At the SCAN level, CSi2 (space group P-3m1) shows an electronic DOS in a window of about ±0.2 eV centered on the Fermi energy of 0.198 states/eV per atom.

According to DFT (PBEsol), Fe<sub>2</sub>CoPt<sub>3</sub>Ni<sub>2</sub> (space group Cmmm, no. 65) has an electronic DOS in a window of about ±0.2 eV centered on the Fermi energy of 0.696 states/eV per atom, a spin polarization ratio near the Fermi energy of -40.47 % and a highest spin magnetic moment among all atomic sites of 2.978 Bohr magnetons.

According to DFT (PBE), La<sub>2</sub>NiSnO<sub>6</sub> (space group P4/mmm, no. 123) (at 6 GPa) has an electronic DOS in a window of about ±0.2 eV centered on the Fermi energy of 0.149 states/eV per atom, a spin polarization ratio near the Fermi energy of 1.58 % and a highest spin magnetic moment among all atomic sites of 0.860 Bohr magnetons.

According to r2SCAN meta-GGA, Mg2TlAl (space group F-43m) has an electronic DOS in a window of about ±0.2 eV centered on the Fermi energy of 0.409 states/eV per atom.